amorphous Ta₂O₅ with 4.7 OH/nm², reaction [C4H9S]* + MoO2Cl2 → Cl* + [C4H9S]MoO2Cl at a full inhibitor layer of butanethiol (bound by BuSH + OH* → C4H9S* + H2O; 3.1 per nm²), lateral cell area: 1.27 nm² | r2SCAN+rVV10 (remark: not checked against measurements; an unconfirmed saddle; one patch of a glass that a learned potential made; the slab has a lower form) | saddle-point energy relative to the isolated reactants -0.49 eV | activation barrier from the adsorbed state 0.49 eV
hydrogenated amorphous SiC with 42 atomic percent hydrogen (simulated as Si₄₀C₄₄H₆₀), reaction Si-CH3 + HCl → Si-Cl + CH4 of one molecule with one Si-CH3 bond, lowest-lying among such bonds considered | r2SCAN+rVV10 (remark: barely checked against measurements; the glass is a bond-switching model; probably about 0.2 eV too low, to judge by coupled cluster on molecules) | energy of the transition state with respect to the separated reactants (free molecule and glass) 0.90 eV
mono-Cl-terminated Si(100)-(2×1) (one Cl bonded to each dimer atom), etch step Cl(g) → Cl (on the site's own Si), with the surface's Ge-Si (the named bond) parted (the first reaction of Cl• near the Si-Ge back bond of (*Ge)(*Si)SiCl2; once the site has reacted with 1 Cl2; Ge in place of one of the site's Si neighbours), lateral cell area of 1.18 nm² | rev-vdW-DF2//r2SCAN+rVV10 (remark: r2SCAN+rVV10 missed its lab check on barriers; another bond may react more easily; includes the strain of a crowded layer; semilocal DFT tends to lower or remove radicals' barriers; the path was followed in a higher electronic state; the saddle may be that of another motion; without the halogen atom's spin-orbit coupling) | ΔETS (relative to the separated reactants) -0.52 eV
glassy HfO₂, reaction Hf-O + CH3OH → Hf-OCH3 + H-O of one molecule with one Hf-O bond, typical-bond average, N = 2 | r2SCAN on r2SCAN+rVV10 geometries (remark: barely checked against measurements; a learned potential made the glass; probably about 0.2 eV too low, to judge by coupled cluster on molecules; the search is unsure in glasses with a metal; many such bonds gave no path; the molecule may have easier ways to react; at some sites the attacked bond doesn't fully break; at some sites a higher saddle may lie on the way) | energy of the transition state with respect to the separated reactants (free molecule and glass) 4.37 eV
amorphous SiO₂ with 4.1 OH/nm², reaction O-[C3H9Si]* + MoO2Br2 → O-MoOBr2(O[C3H9Si])* at a full inhibitor layer of (dimethylamino)trimethylsilane (bound by SiMe3(NMe2) + H* → SiC3H9* + C2H7N; 2.8 per nm²), lateral cell area: 1.45 nm² | rev-vdW-DF2//r2SCAN+rVV10 (remark: not checked against measurements; one patch of a glass that a learned potential made; the slab has a lower form) | saddle-point energy relative to the isolated reactants 1.33 eV | activation barrier from the adsorbed state 1.70 eV | reaction energy from the separated reactants to the adsorbed products -0.07 eV
amorphous TiO₂ with 4.1 OH/nm², reaction MoCl5 → MoCl4* + Cl* at a full inhibitor layer of acetic acid (bound by AcOH + OH* → C2H3O2* + H2O; 4.1 per nm²), lateral cell area: 1.46 nm² | r2SCAN+rVV10 (remark: not checked against measurements; one patch of a glass that a learned potential made) | saddle-point energy relative to the isolated reactants -0.49 eV | activation barrier from the adsorbed state 0.60 eV | transition-state destabilization by the inhibitor (positive if raised), inhibited minus uninhibited surface at their respective best sites 0.92 eV | reaction energy from the separated reactants to the adsorbed products -0.69 eV
Cu₂O(100) with a bridging OH density of 5.6 nm⁻², as a model of the native oxide on Cu, reaction O-H* + Ru(tmm)(CO)3 → O-Ru(CO)3(tmm·H)* (Ru(tmm)(CO)3 = tricarbonyl(trimethylenemethane)ruthenium) at a full inhibitor layer of (dimethylamino)trimethylsilane (bound by SiMe3(NMe2) + H* → SiC3H9* + C2H7N; 2.8 per nm²), lateral cell area: 1.43 nm² | r2SCAN+rVV10 (remark: not checked against measurements; from a constrained structure, not a true saddle) | saddle-point energy relative to the isolated reactants 3.40 eV | activation barrier from the adsorbed state 3.73 eV | transition-state destabilization by the inhibitor (positive if raised), inhibited minus uninhibited surface at their respective best sites 3.21 eV
a-Si₃N₄ slab terminated by NH₂ (4.3 nm⁻²) and NH (4.3 nm⁻²), reaction [C2H3O2]* + Mo(CO)6 → [C2H3O2]Mo(CO)5* + CO at a full inhibitor layer of acetic acid (bound by AcOH + NH2* → C2H3O2* + NH3; 4.3 per nm²), lateral cell area: 1.16 nm² | ωB97M-V//r2SCAN+rVV10 (remark: not checked against measurements; its edge-sharing tetrahedra may be unusually reactive; one patch of a glass that a learned potential made; the slab has a lower form) | saddle-point energy relative to the isolated reactants 0.66 eV | activation barrier from the adsorbed state 1.34 eV | reaction energy from the separated reactants to the adsorbed products 0.30 eV | ΔE_rxn (separated reactants → separated products) 0.01 eV
pristine W(110), reaction MoCl5 → MoCl5* (between the inhibitors) at a full inhibitor layer of 1-hexene (bound by BuCHCH2 → C6H11* + ½ H2; 3.4 per nm²), lateral cell area: 1.48 nm² | optB88-vdW//r2SCAN+rVV10 (remark: not checked against measurements; the inhibitors move aside, over an unknown barrier; the top may be a constrained point on the way into the layer) | saddle-point energy relative to the isolated reactants -1.26 eV
clean TiN(100), reaction [C4H9S]* + Mo(C6H6)2 → [C4H9S]Mo(C6H6)* + C6H6 at a full inhibitor layer of butanethiol (bound by BuSH → C4H9S* + ½ H2; 5.6 per nm²), less one molecule per cell,, lateral cell area: 1.78 nm² | r2SCAN+rVV10 (remark: not checked against measurements; a structure isn't fully relaxed; from a constrained structure, not a true saddle; the reference layer relaxed to a lower form) | saddle-point energy relative to the isolated reactants 2.81 eV
glassy Al₂O₃, reaction Al-O + H2O → Al-OH + H-O of one molecule with one Al-O bond, lowest-lying among such bonds considered | r2SCAN+rVV10 (remark: barely checked against measurements; a learned potential made the glass; probably about 0.2 eV too low, to judge by coupled cluster on molecules; the search is unsure in glasses with a metal; includes a lasting rearrangement of the glass) | energy of the transition state with respect to the separated reactants (free molecule and glass) -0.94 eV
OSG network (SiCOH) of composition Si₃₀C₁₀O₅₅H₃₀ with a third as many CH3 groups as silicon atoms, reaction Si-O + HCl → Si-Cl + H-O of one molecule with one Si-O bond, for one 1.65 Å Si–O bond selected for low transition-state energy, attacked Si coordinated by 3 O and 1 C, leaving O by 2 Si, Si–O–Si angle 122° | r2SCAN on r2SCAN+rVV10 geometries (remark: barely checked against measurements; the glass is a bond-switching model; probably about 0.2 eV too low, to judge by coupled cluster on molecules) | energy of the transition state with respect to the separated reactants (free molecule and glass) 1.03 eV | E_act with respect to the molecule's most favorable state next to the bond 1.25 eV
pristine Cu(111), reaction [C6H13S]* + HfCl4 → Cl* + [C6H13S]HfCl3 at a full inhibitor layer of hexanethiol (bound by HexSH → C6H13S* + ½ H2; 6.1 per nm²), lateral cell area: 1.48 nm² | optB88-vdW//r2SCAN+rVV10 (remark: not checked against measurements; from a constrained structure, not a true saddle) | saddle-point energy relative to the isolated reactants 3.36 eV | activation barrier from the adsorbed state 3.75 eV
pristine Mo(110), reaction Mo(CO)6 → Mo(CO)5* + CO* at a full inhibitor layer of pyridine (bound by pyridine → C5H4N* + ½ H2; 4.6 per nm²), less one molecule per cell,, lateral cell area: 1.54 nm² | rev-vdW-DF2//r2SCAN+rVV10 (remark: not checked against measurements; the top may be a constrained point on the way into the layer) | saddle-point energy relative to the isolated reactants -0.10 eV | transition-state destabilization by the inhibitor (positive if raised), inhibited minus uninhibited surface at their respective best sites 4.52 eV
pristine Ru(0001), reaction Hf(NMe2)4 → C8H23HfN4* + H* (by C-H scission; Hf(NMe2)4 = tetrakis(dimethylamido)hafnium) at a full inhibitor layer of ethanol (bound by EtOH → C2H5O* + ½ H2; 5.7 per nm²), lateral cell area: 1.57 nm² | optB88-vdW//r2SCAN+rVV10 (remark: not checked against measurements; the inhibitors move aside, over an unknown barrier) | saddle-point energy relative to the isolated reactants 0.98 eV | activation barrier from the adsorbed state 1.80 eV | transition-state destabilization by the inhibitor (positive if raised), inhibited minus uninhibited surface at their respective best sites 3.70 eV | reaction energy from the separated reactants to the adsorbed products 0.56 eV
amorphous MgSiO3, reaction Si-O + H2O → Si-OH + H-O of one molecule with one Si-O bond, at one 1.71 Å bond picked for a low product, with the attacked Si bonded to 4 O, and the leaving O to 2 Si and 1 Mg at angles of 112° and 112° to the bond | r2SCAN+rVV10 (remark: barely checked against measurements; a learned potential made the glass; other bonds change too; probably about 0.2 eV too low, to judge by coupled cluster on molecules; the search is unsure in glasses with a metal; counted from a lower form of the glass) | energy of the transition state with respect to the separated reactants (free molecule and glass) 1.94 eV